Compound & Space group & Method & Result \\
\hline
La$_{2}$ZnO$_{4}$ & Cmce & r2SCAN meta-GGA & r2SCAN high-frequency relative permittivity 4.72 \\
Sr3Ta2O8 & I41/a & r2SCAN meta-GGA & electronic part of the relative permittivity (ε$_{el}$) 3.83; frequency of the lowest Γ-point optical mode 61 1/cm; maximum zone-center phonon frequency with LO-TO splitting 816 1/cm \\